Calculations on GaCaN (110) in P4/nmm, no. 129 with DFT-r2SCAN (remark: on (110), next to Ca and N) yield a dissociation barrier of adsorbed H2 (r2SCAN) of 0.52 eV, a ΔE‡_diss from H2(g) (r²SCAN) of 0.446 eV, a dissociative chemisorption energy of H2 with fragments on neighbouring sites at the r²SCAN level of 0.32 eV and an energy of the H2 dissociation transition state with the r2SCAN functional of 0.45 eV.
Calculations on Sb2Si3O9 in P63/m with r2SCAN+D4 yield a density ρ of 4.15 g/cm^3 and a decomposition energy ΔEd (compound minus competing phases) of -6 meV atom⁻¹.
With DFT-r2SCAN, we obtain for Cu4UThSi4 in P4/mmm, no. 123 (remark: the magnetic order is undecided) a largest local moment of 2.43 μ_B, a magnetisation μ0M of 0.00 T, a magnitude of the spin polarisation of the Fermi-level density of states of 0.00 % and a lowest energy among non-FM spin configurations, referenced to FM of 0.0 meV per magnetic atom.
Calculations on Ga2LiAsSe2 in I-4m2, no. 119 with r2SCAN+rVV10 yield an incompressibility of 50 GPa.
With HSE06 with spin-orbit coupling, we obtain for CuKSe in P63/mmc, no. 194 an offset of the lowest direct bandgap above the fundamental bandgap (HSE06 hybrid functional with spin–orbit interaction) of 0.00 eV and a HSE06 band gap reduction due to spin-orbit coupling of 0.04 eV.
With DFT-r2SCAN, we obtain for Ca3AsN (110) in Pm-3m, no. 221 an IP of 1.95 eV.
With DFT-r2SCAN, we obtain for V8TiBi7O32 in P1, no. 1 an incompressibility of 71 GPa.
With DFT-r2SCAN, we obtain for the (101) surface of ZrAuGa2 in P4/mmm a work function of 4.36 eV.